compound, case, method, remark, estimated final outward KE of ejected F following a recoil of 6.396 eV [eV]
"initially bare cubic TaN(100), then modified (N replaced by 3 F: 5.2 per nm²)", "recoil ejection of F from the surface, T = 0 K, cell area A = 0.77 nm², outward recoil ⊥ surface, outermost F bound to 2 substrate Ta atoms", r²SCAN molecular dynamics, not checked against measurements; the fragment may still share charge with the slab where its flight was stopped, 0.24